formula & space group & system & theory & remark & result \\
\hline
Hf$_{2}$ZrRh & P4/mmm & - & HSE06 hybrid DFT & - & density of states within about 0.2 eV of the Fermi energy 0.692 states/eV per atom; average electron speed at the Fermi level 4.231 10⁵ m/s; arithmetic mean of the Voigt and Reuss shear moduli 58.01 GPa; Young's modulus E in the Hill approximation 151.6 GPa; elastic constant C$_{11}$ 205.3 GPa; elastic constant C$_{12}$ 115.7 GPa \\
ScSbFe$_{2}$O$_{6}$ & R3 & - & DFT (PBEsol) & not the ground state & density of states within about 0.2 eV of the Fermi energy 0.569 states/eV per atom; near-E$_{F}$ spin polarization -99.17 %; maximum atom-resolved spin moment 3.496 μ_B \\
TiNi3Zn2 & P4/mmm & - & r2SCAN meta-GGA & - & density of states within about 0.2 eV of the Fermi energy 0.611 states/eV per atom; direction-averaged Drude plasma frequency 4.672 eV; Drude plasma frequency for light polarized in the basal plane 4.550 eV; Drude plasma energy ħω_p along the c axis 4.907 eV; orientation-averaged ρλ product 11.03 10⁻¹⁶ Ω m²; basal-plane ρλ 10.34 10⁻¹⁶ Ω m² \\
Rh$_{2}$CuAl & Fm$\bar{3}$m & - & HSEsol & - & density of states within about 0.2 eV of the Fermi energy 0.471 states/eV per atom; average electron speed at the Fermi level 7.113 10⁵ m/s \\
ZrRhAl2 & P4/mmm & - & optB88-vdW & - & density of states within about 0.2 eV of the Fermi energy 0.634 states/eV per atom; average electron speed at the Fermi level 4.274 10⁵ m/s \\
Sn$_{2}$Se$_{3}$ & P$\bar{3}$m1 & - & DFT-LDA & - & density of states within about 0.2 eV of the Fermi energy 0.466 states/eV per atom \\
Cu$_{5}$Si & P$\bar{6}$2m & -3% [11$\bar{2}$0] uniaxial strain & HSE06 hybrid DFT & - & density of states within about 0.2 eV of the Fermi energy 0.215 states/eV per atom; elastic strain energy 0.836 meV per atom; uniaxial stress (tension positive) -1.184 GPa \\
CmPd$_{2}$ & Fd$\bar{3}$m & - & HSE06 hybrid DFT & not the ground state & density of states within about 0.2 eV of the Fermi energy 0.303 states/eV per atom; near-E$_{F}$ spin polarization 21.79 %; maximum atom-resolved spin moment 6.982 μ_B \\